Calculated properties

Formula & Space group & Functional & Bulk modulus [GPa] \\
\hline
Na2SrO2 & P-3m1 & r2SCAN & 69 \\
ZnCo2O4 & Fd-3m & r2SCAN & 230 \\